Computed values

- hexagonal GaTe in P63/mmc: PBE+D4 (remark: doubtful) electronic density of states near the Fermi level (within about 0.2 eV) 0.019 states/eV per atom
- zirconium titanium selenide (ZrTiSe<sub>4</sub>) in No. 119, +1.5% strain applied along the [100] axis: GFN1-xTB (tight binding) electronic density of states near the Fermi level (within about 0.2 eV) 0.528 states/eV per atom, strain-induced change in total energy 2.507 meV atom⁻¹, uniaxial tensile stress (negative in compression) 2.255 GPa
- ThSn<sub>3</sub> intermetallic in No. 221, cell parameters taken from ThRh<sub>3</sub>: AM05+SOC (remark: doubtful) electronic density of states near the Fermi level (within about 0.2 eV) 0.638 states/eV per atom, Fermi-surface average of v<sub>F</sub> 5.775 10⁵ m/s
- lead copper cadmium oxide (Pb<sub>2</sub>CuCdO<sub>4</sub>) in No. 123, external pressure of 1.5 GPa: r2SCAN+SOC electronic density of states near the Fermi level (within about 0.2 eV) 0.102 states/eV per atom